{"compound": "trigonal HfTaN₂", "space_group": "P-3m1, trigonal", "system": "titanium substitutional on hafnium, substituted fraction x = 1/9", "method": "r2SCAN+SOC", "remark": "doubtful: it includes the strain energy of another functional's geometry", "substitution energy [eV]": -0.45}
{"compound": "Cu3Au-type VIr₃", "system": "tungsten substitutional on iridium, substituted fraction x = 1/24", "method": "MACE-MPA-0 (machine-learned potential)", "substitution energy [eV]": 0.64}